{"formula": "BaSr₂O₃", "sg": "P3̄m1", "case": "P-3m1 order with 17% unlike pairs", "xc": "GGA-PBEsol", "ΔEf [eV per atom]": -2.75}
{"formula": "MnGa₂Se₄", "sg": "I4̄2m", "xc": "PET-OMat-S (machine-learned potential)", "ΔEf [eV per atom]": -0.56}